Calculated properties

La4Cu4O4SSe3 (P4mm), +0.8% uniaxial strain along [110] by HSE06 hybrid DFT → theoretical E$_g$ 2.8 eV
Zr3Ru3Si2Ge (P-6) by r2SCAN meta-GGA → N(E) within ~0.4 eV of E$_F$ 0.452 states/eV per atom, E − E(P$\bar{6}$2m order, 50% unlike pairs) -55.54 meV/atom